DFT results

optB88-vdW//rev-vdW-DF2 predicts that CH3OH* → CH3O* + H* on Mo(110) precovered with 6.2 Br/nm² (1.12 nm² cell) (remark: not checked against measurements) has a reaction energy (each species adsorbed separately) of -1.33 eV.
rev-vdW-DF2 predicts that the reaction SiCH3* → CH3* + Si* on Ru/Si-terminated CsCl-type RuSi(110) (remark: not checked against measurements) has a reaction energy (each species adsorbed separately) of 0.99 eV.
r2SCAN+rVV10//rev-vdW-DF2 predicts that the reaction CF3C(O)2CHC(CF3)O* → hfac* + O* on Ir(211) (hfac: hexafluoroacetylacetonate) (remark: not checked against measurements) has a reaction energy (each species adsorbed separately) of -1.04 eV.
RPBE//rev-vdW-DF2 predicts that TiNBr3(ads) → TiNBr2(ads) + Br(ads) on TiN(100) with mixed N/Ti termination (remark: this method puts whole depositions too far uphill) has a reaction energy (each species adsorbed separately) of -0.06 eV.
r2SCAN on r2SCAN+rVV10 geometries predicts that the reaction Si-O + HF → Si-F + H-O of one molecule with one Si-O bond in densified glassy SiO2 (at one 1.63 Å bond picked as typical, with the attacked Si bonded to 4 O, and the leaving O to 2 Si at an angle of 148° to the bond) (remark: the same calculation in r2SCAN+rVV10 missed its lab check on reaction energies; the glass is a bond-switching model) has a reaction energy (from the free gas and the empty glass, negative if favourable) of 0.48 eV.
RPBE//r2SCAN+rVV10 gives the reaction Al (adatom) + Ga (top layer) → Al (top layer) + Ga (adatom) (an adatom's exchange into the top layer) on clean GaSb(110) surface (1.58 nm² cell) (remark: not checked against measurements) a reaction energy of -0.42 eV.
r2SCAN+rVV10//rev-vdW-DF2 predicts that the bond scission of adsorbed CH3N(CH)CH3 that gives CH3N(C)CH3* and H* on tungsten (110) (remark: not checked against measurements) has a reaction energy (each species adsorbed separately) of -0.70 eV.
rev-vdW-DF2//r2SCAN+rVV10 predicts that the etch step *Zr + *OH + HF(g) → *Zr-F + H2O(g) (HF turning OH into H2O; once the site has reacted with 1 HF) on bare monoclinic ZrO2(-111) (1.33 nm² cell) (remark: not checked against measurements) has a reaction energy (from the separated reactants to the separated products) of -0.38 eV, a reaction energy (from the separated reactants to the adsorbed products, before desorption) of -1.07 eV and a desorption energy of the gaseous product of 0.69 eV.
RPBE//rev-vdW-DF2 gives the elementary step TaF2* + * → TaF* + F* on TaSi2(10-12) with Si termination (remark: this method puts whole depositions too far uphill) a reaction energy (each species adsorbed separately) of -0.18 eV.
rev-vdW-DF2 predicts that the reaction H2* → 2 H* on Si-terminated HfSi(210) (axes b < c < a) (remark: not checked against measurements) has a reaction energy (each species adsorbed separately) of -0.09 eV.
RPBE//rev-vdW-DF2 gives the reaction CH3CNCH3* → CH3NCCH2* + H* on Al/Sc-terminated Al3Sc(111) (remark: not checked against measurements) a reaction energy (each species adsorbed separately) of 0.21 eV.
r2SCAN+rVV10//rev-vdW-DF2 predicts that the reaction Ru(EtCp)2* → Ru(EtCp)* + (EtCp)* on Ru(0001) (remark: this method puts whole depositions too far uphill) has a reaction energy (each species adsorbed separately) of -2.43 eV.
r2SCAN+rVV10//rev-vdW-DF2 predicts that Al(C2H5)(CH3)* → Al(CH3)* + C2H5* on Al-terminated Al3Ti(110) (remark: this method puts whole depositions too far uphill) has a reaction energy (each species adsorbed separately) of 0.03 eV.
HSE06-D3(BJ)//r2SCAN+rVV10 gives the ligand transfer F* + SiCl3(CH3) → Cl* + SiFCl2(CH3), which hands Cl to a top Al atom (originally bonded to 3 O and 3 F) on (0001) surface of fluorinated α-Al2O3, 15.3 F atoms/nm² (1.37 nm² cell) (remark: not checked against measurements; a surface atom is also pulled from its site; the product has a lower form) a reaction energy (from the separated reactants to the separated products) of 2.28 eV and a desorption energy of the gaseous product of 0.66 eV.
r2SCAN+rVV10 predicts that the reaction F* + H* → HF(g) (recombinative desorption) at two bonded surface atoms (Si-F and Si-H) on otherwise H-passivated Si(110) surface (1.25 nm² cell) (remark: not checked against measurements) has a reaction energy (to the separated products) of 3.31 eV, a reaction energy (to the adsorbed products, before desorption) of 3.02 eV and a desorption energy of the gaseous product of 0.29 eV.
rev-vdW-DF2 predicts that SiCl4* → SiCl3* + Cl* on the Si-terminated C54-TiSi2(111) surface (remark: not checked against measurements) has a reaction energy (each species adsorbed separately) of -0.74 eV.
optB88-vdW//rev-vdW-DF2 predicts that the elementary step SiF* + H* → HF* + Si* on tetragonal WSi2(112) with Si termination (remark: not checked against measurements; the surface itself rearranges) has a reaction energy (each species adsorbed separately) of 1.50 eV.
rev-vdW-DF2 gives the reaction Al(EtCp)(CH3)2* → Al(EtCp)(CH3)* + CH3* on Al/Ir-terminated IrAl(110) (remark: this method puts whole depositions too far uphill) a reaction energy (each species adsorbed separately) of -0.29 eV.
optB88-vdW//rev-vdW-DF2 predicts that the CH3CH(CH2)NCHCNC(CH2)CH3* → CH3CH(CH2)NCHCNC(CH2)CH2* + H* step on the Ni-terminated δ-Ni2Si(100) slab (axes b < a < c) (remark: not checked against measurements) has a reaction energy (each species adsorbed separately) of 0.41 eV.
rev-vdW-DF2//r2SCAN+rVV10 gives the reaction [C11H19O2]* + Ru(tmm)(CO)3 → [C11H19O2]Ru(tmm)(CO)2* + CO (Ru(tmm)(CO)3 = tricarbonyl(trimethylenemethane)ruthenium) at a full inhibitor layer of 2,2,6,6-tetramethyl-3,5-heptanedione (enol) (bound by Hthd + NH2* → C11H19O2* + NH3; 1.7 per nm²), less one molecule per cell, on NH2/NH-terminated amorphous Si3N4 (4.3 NH2/nm², 4.3 NH/nm²) (1.16 nm² cell) (remark: not checked against measurements; its edge-sharing tetrahedra may be unusually reactive; one patch of a glass that a learned potential made; the reference layer relaxed to a lower form; the slab has a lower form) a reaction energy (from the separated reactants to the adsorbed products) of 1.26 eV and a reaction energy (from the separated reactants to the separated products) of 1.27 eV.
RPBE//r2SCAN+rVV10 gives the reaction C2H5* → H* + C2H4(g) (β-hydride elimination; the group's β H atom goes to a surface P atom that is bonded to its site) at two bonded surface atoms (In-C2H5 and bare P) on otherwise clean InP(110) (1.47 nm² cell) (remark: not checked against measurements; the reference surface relaxed to a lower form) a reaction energy (to the separated products) of 0.24 eV, a reaction energy (to the adsorbed products, before desorption) of 0.51 eV and a desorption energy of the gaseous product of -0.27 eV.
optB88-vdW//rev-vdW-DF2 predicts that the splitting of adsorbed SiBrCH3 into adsorbed SiCH3 and one bromine adatom on the silicon-terminated (210) face of TiSi (axis lengths b < c < a) (remark: not checked against measurements) has a reaction energy (each species adsorbed separately) of 0.14 eV.
RPBE//rev-vdW-DF2 predicts that the reaction Ta(NH)I* + H* → Ta(NH)* + HI* on N-terminated ε-TaN(10-11) (remark: this method puts whole depositions too far uphill) has a reaction energy (each species adsorbed separately) of 2.86 eV.
r2SCAN+rVV10//rev-vdW-DF2 gives the bond scission of adsorbed CH2C(CH2)OH that gives CH2C(CH2)O* and H* on copper (111) (remark: not checked against measurements) a reaction energy (each species adsorbed separately) of -0.21 eV.